First-principles data

Compound	System	Method	Remark	Surface segregation energy from a substitutional site in bulk Mo, solute at its most stable site on either fracture surface (negative if bound) [eV]
Ar at the bcc Mo Σ5 (210)[001] symmetric tilt GB	one solute atom per 0.89 nm²	DFT (r2SCAN)	not checked against measurements	-8.77